Calculations on GdGeSn in I-4m2 with LDA+U yield a density of states within about 0.4 eV of the Fermi energy of 0.442 states/eV per atom, a spin polarization P close to the Fermi level of -3.45 % and a maximum local spin moment of 6.958 Bohr magnetons. Calculations on MoWRe$_{6}$ in P-6m2 (superlattice with a 1 + 1 repeat) with MS2 yield a density of states within about 0.4 eV of the Fermi energy of 0.964 states/eV per atom. With DFT-LDA, we obtain for NbWSe2Te2 in P3m1 (remark: doubtful) a density of states within about 0.4 eV of the Fermi energy of 0.446 states/eV per atom. With GGA-PBE, we obtain for NbMoCr2Al2C2 in P3m1 (1 + 1 superlattice) a density of states within about 0.4 eV of the Fermi energy of 0.664 states/eV per atom. With r2SCAN meta-GGA, we obtain for YAuGe in P6$_{3}$mc (remark: doubtful) a density of states within about 0.4 eV of the Fermi energy of 0.162 states/eV per atom. With r2SCAN meta-GGA, we obtain for ordered W0.5Mo0.5PSb0.5As0.5 in Cm (1:1 superlattice) a density of states within about 0.4 eV of the Fermi energy of 0.393 states/eV per atom. With DFT-LDA, we obtain for ZrSnS$_{4}$ in C2/m a density of states within about 0.4 eV of the Fermi energy of 0.137 states/eV per atom. Calculations on Mg2SeSO2 in R3m (1 + 1 superlattice) with GGA-PBE yield a density of states within about 0.4 eV of the Fermi energy of 0.237 states/eV per atom. Calculations on Co$_{2}$Pd$_{2}$GeSi$_{3}$ in Pm with DFT-LDA yield a density of states within about 0.4 eV of the Fermi energy of 0.313 states/eV per atom. With r2SCAN meta-GGA, we obtain for MoWB$_{4}$ in P-3m1 (superlattice with a 4 + 4 repeat) a density of states within about 0.4 eV of the Fermi energy of 0.272 states/eV per atom. Calculations on PdNiSeTe in P3m1 with WC yield a density of states within about 0.4 eV of the Fermi energy of 0.621 states/eV per atom. With GGA-PBE, we obtain for B1 AlAs a density of states within about 0.4 eV of the Fermi energy of 0.390 states/eV per atom.